Computed values

We ran r2SCAN+rVV10 on a surface Rh atom (bonded to 9 Rh, and to Si of the adsorbate; 0.1 Å above the adsorbate-free surface's top heavy atom) beside reacted SiMe2Cl2 (split into C2H6ClSi (on Rh) and Cl (on Rh)) on adsorbate-free Rh(111) (coverage 1.01 per nm²) (remark: other products may be lower) and found that its shortest Rh–Rh bond is 2.67 Å, its maximum Rh–Rh bond length is 2.72 Å and its substrate–adsorbate bond distance d(Rh–Si) is 2.28 Å.